[r²SCAN] Au2SbSe (space group Cm): absorption cross section per unit volume of a small sphere in water from 400 to 700 nm = 13 μm²/μm³, absorption cross section per unit volume of a small sphere in water from 700 to 1350 nm = 6.2 μm²/μm³
[r²SCAN] HfNb3C2As2 (space group P3m1): bulk elastic modulus = 208 GPa
[r²SCAN] Nd2Fe2O3Se2 (space group I4/mmm): mean atomic volume = 16.8 Å³ per atom
[r²SCAN] Ti6FeZn (space group I4/mmm): ⟨μ_spin(Fe)⟩ within atomic spheres = 1.72 μ_B
[r²SCAN] Ba2Au5Ga4 (space group Fmmm): ε1 at 633 nm = -7.2, imaginary part of the dielectric constant at a wavelength of 633 nm = 16
[r2SCAN+rVV10] C6H5NO4S (space group P21/c): E_hull = 391 meV atom⁻¹, cohesive energy per atom = 4.84 eV/atom, mass density = 1.76 g/cm^3
[r²SCAN] BaMgZnSn2 (space group I-4m2): DOS at EF = 0.18 per eV per atom
[r²SCAN] La3Fe2Ge2N3 (space group I4/mmm): bulk elastic modulus = 126 GPa
[r2SCAN+U+rVV10] Cs2KCr2Br7 (space group I4/mmm): ΔHf = -1.50 eV/atom
[r²SCAN] LiPuO4 (space group P21/c): magnetization M = 0.00 μB per atom
[r²SCAN] V6Zn2C (space group P-62m): Drude plasma energy ħΩ_p = 2.80 eV, root-mean-square Fermi velocity = 2.17 ×10⁵ m/s, electrical resistivity times electron MFP = 14.6 ×10⁻¹⁶ Ω m², smallest intraband plasma frequency = 2.18 eV, maximum plasma frequency = 3.76 eV, ρλ along the most favorable axis = 8.41 ×10⁻¹⁶ Ω m²
[HSE06] Pb2Mn(BO3)2 (space group C2/m): calculated electronic band gap = 3.02 eV